Calculated properties

W3SiC (space group Cmcm); HSE; calculated band gap: 0.00 eV